First-principles data

[r2SCAN meta-GGA] YZr2N3 (I4/mmm), (001) surface, ending in YN over ZrN: vacuum work function = 1.59 eV
[r2SCAN meta-GGA] YRhIr (Imma, No. 74), (101) face, outermost layer Ir, subsurface Y: vacuum work function = 3.47 eV
[r2SCAN meta-GGA] Eu8In3 (P-1, No. 2), (010) face, outermost layer Eu, subsurface Eu2In: vacuum work function = 2.59 eV
[r2SCAN meta-GGA] TiRhPtIn (I-4m2), (101) surface, ending in Ti over Rh: vacuum work function = 3.17 eV